Calculated properties

A surface Hf atom (bonded to 6 O, and to O of the adsorbate; 1.8 Å below the adsorbate-free surface's top heavy atom) beside intact adsorbed CO2 on OH-terminated m-HfO2(-111) (terminal OH: 2.3 nm⁻², bridging OH: 2.3 nm⁻²) (0.76 nm⁻² coverage) was studied in r2SCAN on r2SCAN+rVV10 geometries (remark: at best metastable, as a reacted form is lower), where its Bader charge of Hf (ground state) equals 2.65 e and its Bader charge of Hf (with the core hole, counting its charge) equals 2.79 e.